DFT results

Q: What does rev-vdW-DF2 give for CaNi2In2 [C2/m]?
A: The mean density of states in a window of roughly ±0.2 eV centred on EF is 0.638 states/eV per atom.

Task: estimate the DFT-r2SCAN result for a (101) film of RuIrCu (approx. thickness 10 Å, Ni instead of the outermost Cu).
Answer: mean density of states in a window of roughly ±0.2 eV centred on EF 1.025 states/eV per atom

Q: What does DFT-HSE06 give for the (101) surface plane of Hf4SnGe [P4/mcc] (film thickness 6.3 Å)?
A: The mean density of states in a window of roughly ±0.2 eV centred on EF is 0.450 states/eV per atom.

Task: estimate the rVV10 result for a sheet of Hf3TiTe8 [R-3m] (3L) (remark: doubtful).
Answer: mean density of states in a window of roughly ±0.2 eV centred on EF 0.287 states/eV per atom

Q: What does mBEEF give for the (100) surface plane of V2Sn [I4/mmm] (film thickness 8.1 Å)?
A: The mean density of states in a window of roughly ±0.2 eV centred on EF is 0.865 states/eV per atom.

Task: estimate the DFT-PBEsol result for the (001) surface plane of NiSi [Pmmn] (film thickness 9.4 Å).
Answer: mean density of states in a window of roughly ±0.2 eV centred on EF 0.440 states/eV per atom

Q: What does PBEsol+SOC give for the (10-10) surface plane of Ni3In [P63/mmc] (film thickness 4.6 Å)?
A: The mean density of states in a window of roughly ±0.2 eV centred on EF is 1.313 states/eV per atom, the maximum local spin moment is 0.385 μB and the largest magnitude of the atomic orbital moment μL is 0.038 μB.

Task: estimate the DFT-PBEsol result for the (010) surface of Ti3Se4 [C2/m] (6.9 Å film).
Answer: mean density of states in a window of roughly ±0.2 eV centred on EF 0.804 states/eV per atom

Q: What does HSE03 give for the (11-20) surface plane of BaSrPdAl [R3m] (film thickness 8.8 Å)?
A: The mean density of states in a window of roughly ±0.2 eV centred on EF is 0.875 states/eV per atom.

Task: estimate the DFT-HSE06 result for the (110) surface plane of CaLaCuGa [F-43m] (film thickness 7.7 Å).
Answer: mean density of states in a window of roughly ±0.2 eV centred on EF 0.464 states/eV per atom

Q: What does DFT-PBEsol give for the (11-20) surface plane of MnRhAs [P63mc] (film thickness 6.0 Å)?
A: The mean density of states in a window of roughly ±0.2 eV centred on EF is 0.585 states/eV per atom, the degree of spin polarisation around EF is 2.05 % and the maximum local spin moment is 3.673 μB.

Task: estimate the HISS result for the (101) surface plane of HfTi2Al4 [I4/mmm] (film thickness 4.1 Å).
Answer: mean density of states in a window of roughly ±0.2 eV centred on EF 0.611 states/eV per atom